formula  space group  functional  result
hexagonal ordered Hf0.5Zr0.5Zn3  P-6m2  DFT (r2SCAN)  states at the Fermi level per eV per atom of its element (Hf 5d) 1.12; states at the Fermi level per eV per atom of its element (Zr 4d) 1.13; states at the Fermi level per eV per atom of its element (Zn 3d) 0.016
orthorhombic CrLi5Br4Cl4  Cmmm  r²SCAN+U  electron mass (along a) 11 m_e; electron mass (along c) 11 m_e
CaNiSn4  Cmcm  DFT (r2SCAN)  field gradient Vzz (Ca) -1.16 ×10²¹ V/m²; field gradient's asymmetry (Ca) 1; quadrupole coupling size (Ca) 1.15 MHz; highest NQR line (Ca) 0.220 MHz; field gradient Vzz (Ni) 0.79 ×10²¹ V/m²; field gradient's asymmetry (Ni) 0.12
monoclinic Bi2Se3O10  C2/c  DFT (r2SCAN)  electron mass (at 17° from a) 0.59 m_e; electron mass (along b) 2.4 m_e; electron mass (at 17° from the normal to the ab plane) 6.6 m_e
orthorhombic Rh6Nb5Ti  Immm  DFT (r2SCAN)  colour CIELAB (L*) 80; colour CIELAB (a*) 2; colour CIELAB (b*) 3; colour CIELAB (C*) 4
orthorhombic MoNbTi  Fmm2  DFT (r2SCAN)  plasma frequency 5.57 eV; rms Fermi velocity 4.04 ×10⁵ m/s; resistivity times mean free path 7.23 ×10⁻¹⁶ Ω m²; lowest plasma frequency 5.03 eV; highest plasma frequency 5.91 eV; resistivity times mean free path along best axis 6.57 ×10⁻¹⁶ Ω m²
rhombohedral PbAg6F12  R-3  DFT (r2SCAN)  net magnetic moment 0.11 μB per atom
monoclinic C22H17N  C2  r²SCAN+rVV10  energy above hull 170 meV/atom; cohesive energy 5.33 eV/atom; density 1.32 g/cm³